DFT results

Pb3Si2GeC6 (space group P31m) | DFT-PBE | hole effective mass m$_h$* harmonically averaged over directions: 0.224 m0 | arithmetic mean of the Voigt and Reuss shear moduli: 90.26 GPa | modulus of elasticity (Hill average): 219.2 GPa | maximum zone-centre vibrational frequency of the computational cell: 765.9 cm-1 | energy relative to the composition-weighted average of PbSiC$_2$ and PbGeC$_2$ in their P3m1 forms: -5.890 meV per atom
SnGe (space group F-43m), Ga substituting for Sn, 1 in 16 | DFT-PBEsol (remark: doubtful) | average DOS within approximately ±0.4 eV of the Fermi level: 0.118 states/eV per atom
CuAl6 (space group C2/m), neutral B interstitial, 35-atom cell | DFT-PBEsol | displacement d$_{max}$ of the most displaced host atom: 0.212 Å
TaWMo (space group P3m1), (11-20) surface, 11.3 Å film | DFT-PBE | avg. NN distance r$_{NN}$: 2.708 Å | film thickness (nucleus to nucleus): 9.105 Å | closest atom–atom distance: 2.661 Å
4H-SnS$_2$, nanosheet, 2 ML | PBEsol+D3 | electron affinity: 5.61 eV [experimental value: SnS2 (P-3m1): electron affinity 4.16 eV (single crystal, 300 K, slight surface contamination, possible band bending, XPS and IPES)]
ordered Ge$_{0.3}$Si$_{0.7}$ (space group P1), $\mathrm{v_{Ge}}^{×}$ (site 3 of 3), 30-atom cell, Ge-rich growth conditions | DFT-PBE (remark: doubtful) | formation energy E$_f$: 3.42 eV
zinc-blende BN, (110) facet, film thickness 12.7 Å | PBE0@PBE | computed E$_{gap}$: 4.68 eV [experimental value: bulk BN (cubic, F-43m): band gap 6.0 eV]
In$_2$CS (space group R3m), (11$\bar{2}$0) facet, film thickness 3.8 Å | DFT (LDA) | electron affinity: 4.48 eV